Simulation summary

La₃BiO in Pm-3m by r2SCAN+rVV10 → enthalpy of formation -1.71 eV/atom
SnBi2As3 in I4/mmm by r2SCAN+rVV10 → average Bader charge of Sn 0.72 e, average Bader charge of Bi 0.68 e, average Bader charge of As -0.69 e